Simulation summary

crystal, space group, system, functional, remark, result
Y211, "Immm, #71", -, LDA+U, doubtful, electronic DOS in a window of about ±0.2 eV centered on the Fermi energy 0.088 states/eV per atom
As4Ba3Cd2, "C2/m, #12", +1% equibiaxial strain in (100), PBE+D3(BJ), -, theoretical band-gap energy 0.00 eV
F2LuSe2Y, "R-3m, #166", -, PBEsol, -, directional harmonic mean hole mass ⟨1/m_h*⟩⁻¹ 0.408 m₀
C5Mo2TaW2, "P3m1, #156", under 4.5 GPa, PBE, -, V/N 10.5 A^3/atom